Computed values

- bromosilane (space group Cmc2_1, orthorhombic): DFT (LDA) (remark: without LO-TO splitting) ω_max(Γ) 2202 1/cm
- gamma′-TiCo3, (001) biaxial strain, ε = -1.5%: rSCAN (remark: doubtful) average DOS within approximately ±0.2 eV of the Fermi level 0.819 states/eV per atom, mean carrier speed at the Fermi energy 2.799 10⁵ m/s, degree of spin polarisation around EF -91.31 %, largest atomic spin magnetic moment 1.328 μB
- Fr2KAsH2F4 (space group I4/mmm, tetragonal): PET-MAD-S 1.6 (machine-learned potential) formation enthalpy -1.76 eV per atom
- CoSnF6 (space group R-3, rhombohedral): DFT-HSE06 (remark: without LO-TO splitting) ω_max(Γ) 629 1/cm
- TaPt2S5Te (space group Cm): r2SCAN+D3(BJ)-ATM formation enthalpy -0.59 eV per atom
- Mg2Cd3Se3S2 (space group Cm, monoclinic): DFT-PBEsol mean clamped-ion dielectric constant 5.893, polarization-averaged long-wavelength refractive index 2.427
- Al4SiGe3P4 (space group Cm, monoclinic), (001) biaxial strain, ε = +1%: GLLB-SC calculated direct band gap 1.087 eV
- TaCoNi (space group Imma, orthorhombic): revTPSS (remark: doubtful: the cell and its end members may not have kept one structure) excess enthalpy over a mechanical mixture of Fd-3m TaCo2 and Fd-3m TaNi2 -8.738 meV atom⁻¹